First-principles data

Compound	Space group	System	Method	Remark	Result
Ba$_3$Cd$_2$As$_4$(100) surface	No. 12	outermost layer As, subsurface Cd	r²SCAN+rVV10	-	As surface-atom displacement along the outward normal, referenced to the slab center 0.08 Å
BiMgVO$_5$	No. 14	vacant Bi site, growth conditions most conducive to defect formation	r²SCAN with HSE06 band edges	further charges may be stable	energy of defect formation with the Fermi level at the gap centre 3.45 eV